stack of amorphous HfO2 on monolayer MoS2, interface no. 1
functional: r2SCAN+rVV10
remark: one small model of the interface; the same calculation in HSE06 missed its lab check
valence band offset (VBM of monolayer MoS2 less that of amorphous HfO2): 0.41 eV
conduction band offset (CBM of amorphous HfO2 less that of monolayer MoS2): 2.27 eV

a stack of Al2O3 on As-terminated GaAs(001), interface 2, the lower As-terminated (001) face of GaAs against Al2O3
functional: HISS
remark: one small model of the interface; the same calculation in HSE06 missed its lab check
height of the GaAs valence band maximum above that of amorphous Al<sub>2</sub>O<sub>3</sub>: 4.21 eV
height of the amorphous Al<sub>2</sub>O<sub>3</sub> conduction band edge above that of GaAs: 0.67 eV

pseudomorphically strained Al<sub>0.25</sub>Ga<sub>0.75</sub>N layer on GaN(0001), interface 1, GaN with Ga polarity, (0001) plane, adjoining Al<sub>0.25</sub>Ga<sub>0.75</sub>N
functional: HISS
remark: the alloy is an ordered stand-in; the same calculation in HSE06 missed its lab check
valence band offset (VBM of GaN less that of Al0.25Ga0.75N): 0.24 eV

Al<sub>2</sub>O<sub>3</sub> on (001)-oriented silicon, interface 1, the upper (001) face of Si against Al2O3
functional: HSE06 hybrid DFT
remark: one small model of the interface; this method missed its lab check
valence band edge of Si relative to that of amorphous Al<sub>2</sub>O<sub>3</sub>: 2.18 eV
conduction-band discontinuity ΔE<sub>c</sub>, amorphous Al<sub>2</sub>O<sub>3</sub> minus Si: 2.13 eV

monolayer MoS2 on a polar monolayer of α-In2Se3-type Ga2S3, 2×2 on √3×√3 cells, rotated by 30°, the polar layer strained to fit, the polar layer's dipole away from MoS2, which lies on its sixfold side
functional: HSE06 on r2SCAN+rVV10 geometries
remark: not checked against measurements
valence band discontinuity (E<sub>v</sub> of MoS<sub>2</sub> minus E<sub>v</sub> of the polar layer): 1.253 eV
E<sub>V</sub> − E<sub>vac</sub> for MoS<sub>2</sub> (E<sub>vac</sub> taken beneath the polar layer): -4.774 eV
conduction band discontinuity, E<sub>c</sub>(MoS<sub>2</sub>) − E<sub>c</sub>(polar layer): 0.807 eV
MoS<sub>2</sub> CB edge vs. vacuum below the polar layer: -2.599 eV

stack of Al2O3 on GaN(0001), interface 2, GaN with N polarity, (000-1) plane, adjoining Al<sub>2</sub>O<sub>3</sub>
functional: HSE06 hybrid DFT
remark: one small model of the interface; this method missed its lab check
height of the GaN valence band maximum above that of amorphous Al<sub>2</sub>O<sub>3</sub>: 1.44 eV
height of the amorphous Al<sub>2</sub>O<sub>3</sub> conduction band edge above that of GaN: 0.79 eV

stack of La-doped HfO2/SiO2 on Si(001), interface 3, the second interface of SiO2 with HfO2
functional: r2SCAN meta-GGA
remark: one small model of the interface; the same calculation in HSE06 missed its lab check
valence band offset, VBM of amorphous SiO<sub>2</sub> minus VBM of amorphous HfO<sub>2</sub>: -0.85 eV
conduction band step going from amorphous SiO<sub>2</sub> up to amorphous HfO<sub>2</sub>: -1.07 eV

stack of SiO2 on 3C-SiC(001), interface no. 2
functional: HSE06 hybrid DFT
remark: one small model of the interface; this method missed its lab check
valence band offset (VBM of 3C-SiC less that of amorphous SiO2): 2.10 eV
conduction band offset (CBM of amorphous SiO2 less that of 3C-SiC): 3.15 eV

HfSe<sub>2</sub>/CuInP<sub>2</sub>Se<sub>6</sub> heterostructure (monolayer on polar monolayer), cells: √3×√3 on 1×1, rotation: 30°, strained to fit: polar layer, its dipole: away from HfSe<sub>2</sub>, its contact side: without Cu
functional: rev-vdW-DF2 with spin-orbit coupling
remark: not checked against measurements
valence band discontinuity (E<sub>v</sub> of HfSe<sub>2</sub> minus E<sub>v</sub> of the polar layer): 0.419 eV
E<sub>V</sub> − E<sub>vac</sub> for HfSe<sub>2</sub> (E<sub>vac</sub> taken beneath the polar layer): -5.136 eV
conduction band discontinuity, E<sub>c</sub>(HfSe<sub>2</sub>) − E<sub>c</sub>(polar layer): -0.143 eV
HfSe<sub>2</sub> CB edge vs. vacuum below the polar layer: -4.831 eV

stack of SiO2 on relaxed Si0.25Ge0.75(001), interface no. 1
functional: r2SCAN meta-GGA
remark: one small model of the interface; the alloy is an ordered stand-in; the same calculation in HSE06 missed its lab check
height of the Si<sub>0.25</sub>Ge<sub>0.75</sub> valence band maximum above that of amorphous SiO<sub>2</sub>: 3.72 eV
height of the amorphous SiO<sub>2</sub> conduction band edge above that of Si<sub>0.25</sub>Ge<sub>0.75</sub>: 2.17 eV

single-layer WSe<sub>2</sub> stacked on polar single-layer In<sub>2</sub>S<sub>3</sub> with the α-In<sub>2</sub>Se<sub>3</sub> structure, 2×2 overlayer on a (√3×√3)R30° polar substrate strained to fit, tetrahedral side up, substrate P↑ (toward WSe<sub>2</sub>)
functional: HSE06 on r2SCAN+rVV10 geometries
remark: not checked against measurements
valence band discontinuity (E<sub>v</sub> of WSe<sub>2</sub> minus E<sub>v</sub> of the polar layer): 0.457 eV
E<sub>V</sub> − E<sub>vac</sub> for WSe<sub>2</sub> (E<sub>vac</sub> taken beneath the polar layer): -7.215 eV
conduction band discontinuity, E<sub>c</sub>(WSe<sub>2</sub>) − E<sub>c</sub>(polar layer): 0.283 eV
WSe<sub>2</sub> CB edge vs. vacuum below the polar layer: -5.180 eV

stack of pseudomorphic GaP on Si(001), interface no. 2
functional: r2SCAN meta-GGA
remark: the same calculation in HSE06 missed its lab check
valence band offset (VBM of Si less that of GaP): 0.69 eV

Hf<sub>0.5</sub>Zr<sub>0.5</sub>O<sub>2</sub>/SiO<sub>2</sub>/Si(001) stack, interface 2, the first interface of SiO2 with Hf0.5Zr0.5O2
functional: TASK
remark: one small model of the interface; the same calculation in HSE06 missed its lab check
valence band offset, VBM of amorphous SiO<sub>2</sub> minus VBM of amorphous Hf<sub>0.5</sub>Zr<sub>0.5</sub>O<sub>2</sub>: -0.39 eV
conduction band step going from amorphous SiO<sub>2</sub> up to amorphous Hf<sub>0.5</sub>Zr<sub>0.5</sub>O<sub>2</sub>: -3.12 eV

stack of SiO2 on Si(001) under 1.5% biaxial compression, interface no. 1
functional: HSE06 hybrid DFT
remark: one small model of the interface; this method missed its lab check
valence band edge of Si relative to that of amorphous SiO<sub>2</sub>: 3.54 eV
conduction-band discontinuity ΔE<sub>c</sub>, amorphous SiO<sub>2</sub> minus Si: 2.98 eV

monolayer HfS2 on a polar monolayer of α-In2Se3-type Ga2S3, 1×1 on 1×1 cells, the polar layer strained to fit, the polar layer's dipole towards HfS2, which lies on its fourfold side
functional: rev-vdW-DF2
remark: not checked against measurements
valence band discontinuity (E<sub>v</sub> of HfS<sub>2</sub> minus E<sub>v</sub> of the polar layer): -0.938 eV
E<sub>V</sub> − E<sub>vac</sub> for HfS<sub>2</sub> (E<sub>vac</sub> taken beneath the polar layer): -7.898 eV
HfS<sub>2</sub> CB edge vs. vacuum below the polar layer: -6.728 eV

stack of SiO2 on Si3N4 (model 2), interface no. 2
functional: HISS
remark: one small model of the interface; the same calculation in HSE06 missed its lab check
valence band offset, VBM of amorphous Si<sub>3</sub>N<sub>4</sub> minus VBM of amorphous SiO<sub>2</sub>: 2.86 eV
conduction band step going from amorphous Si<sub>3</sub>N<sub>4</sub> up to amorphous SiO<sub>2</sub>: 0.41 eV

pseudomorphically strained AlAs layer on GaAs(001), interface no. 2
functional: TASK
remark: the same calculation in HSE06 missed its lab check
valence band offset (VBM of GaAs less that of AlAs): 0.61 eV

single-layer ZrS<sub>2</sub> stacked on polar single-layer Ga<sub>2</sub>Se<sub>3</sub> with the α-In<sub>2</sub>Se<sub>3</sub> structure, (1×1) on (1×1), polar sheet strained to be commensurate, its out-of-plane polarisation away from the ZrS<sub>2</sub> stacked on its six-fold coordinated side
functional: r2SCAN+rVV10
remark: not checked against measurements
valence band discontinuity (E<sub>v</sub> of ZrS<sub>2</sub> minus E<sub>v</sub> of the polar layer): -0.655 eV
E<sub>V</sub> − E<sub>vac</sub> for ZrS<sub>2</sub> (E<sub>vac</sub> taken beneath the polar layer): -5.452 eV
conduction band discontinuity, E<sub>c</sub>(ZrS<sub>2</sub>) − E<sub>c</sub>(polar layer): -0.532 eV
ZrS<sub>2</sub> CB edge vs. vacuum below the polar layer: -3.936 eV

GeO<sub>2</sub> on (110)-oriented germanium, interface no. 1
functional: HSE06 hybrid DFT
remark: one small model of the interface; this method missed its lab check
valence band edge of Ge relative to that of amorphous GeO<sub>2</sub>: 3.20 eV
conduction-band discontinuity ΔE<sub>c</sub>, amorphous GeO<sub>2</sub> minus Ge: 1.33 eV

pseudomorphically strained In<sub>0.5</sub>Ga<sub>0.5</sub>P layer on GaAs(001), interface no. 2
functional: TASK
remark: the alloy is an ordered stand-in; the same calculation in HSE06 missed its lab check
valence band offset (VBM of GaAs less that of In0.5Ga0.5P): 0.33 eV

thin-film stack with amorphous Al<sub>2</sub>O<sub>3</sub> over amorphous Si<sub>3</sub>N<sub>4</sub>, interface no. 1
functional: TASK
remark: one small model of the interface; the same calculation in HSE06 missed its lab check
valence band offset, VBM of amorphous Si<sub>3</sub>N<sub>4</sub> minus VBM of amorphous Al<sub>2</sub>O<sub>3</sub>: 2.56 eV
conduction band step going from amorphous Si<sub>3</sub>N<sub>4</sub> up to amorphous Al<sub>2</sub>O<sub>3</sub>: -0.96 eV

monolayer BN on a polar monolayer of α-In2Se3-type Ga2Se3, √7×√7 on √3×√3 cells, rotated by 11°, the polar layer strained to fit, the polar layer's dipole towards BN, which lies on its fourfold side
functional: HSE06 on r2SCAN+rVV10 geometries
remark: not checked against measurements
valence band discontinuity (E<sub>v</sub> of BN minus E<sub>v</sub> of the polar layer): -1.327 eV
E<sub>V</sub> − E<sub>vac</sub> for BN (E<sub>vac</sub> taken beneath the polar layer): -8.029 eV

stack of HfO2/SiO2 on Si0.75Ge0.25(001) strained to Si, interface 3, the second interface of SiO2 with HfO2
functional: HISS
remark: one small model of the interface; the alloy is an ordered stand-in; the same calculation in HSE06 missed its lab check
valence band offset, VBM of amorphous SiO<sub>2</sub> minus VBM of amorphous HfO<sub>2</sub>: -0.76 eV
conduction band step going from amorphous SiO<sub>2</sub> up to amorphous HfO<sub>2</sub>: -1.43 eV

monolayer WS2 on a polar monolayer of CuInP2S6, 2×2 on 1×1 cells, the polar layer strained to fit, the polar layer's dipole towards WS2, which lies on its side with the Cu
functional: HSE06 on r2SCAN+rVV10 geometries
remark: not checked against measurements
valence band discontinuity (E<sub>v</sub> of WS<sub>2</sub> minus E<sub>v</sub> of the polar layer): 0.543 eV
E<sub>V</sub> − E<sub>vac</sub> for WS<sub>2</sub> (E<sub>vac</sub> taken beneath the polar layer): -6.651 eV
conduction band discontinuity, E<sub>c</sub>(WS<sub>2</sub>) − E<sub>c</sub>(polar layer): 0.470 eV
WS<sub>2</sub> CB edge vs. vacuum below the polar layer: -4.322 eV